First-principles data

compound	symmetry	case	method	result
MgHg2Se3	Imm2	interstitial Fe	r2SCAN+rVV10	ΔV_rel(Fe_i) 22.7 Å^3; net cell magnetic moment change ΔM for one added Fe atom 3.02 μB
rhombohedral silver tantalate	R-3c	iron interstitial (Feᵢ)	r²SCAN	ΔV_rel(Fe_i) 13.5 Å^3
Ru2Ge3	Pbcn	interstitial Fe	r²SCAN	ΔV_rel(Fe_i) 13.4 Å^3; net cell magnetic moment change ΔM for one added Fe atom 2 μB
orthorhombic MgCd₂Se₂S	Cmc2₁	iron interstitial (Feᵢ)	r2SCAN+rVV10	ΔV_rel(Fe_i) 13.1 Å^3; net cell magnetic moment change ΔM for one added Fe atom 2.12 μB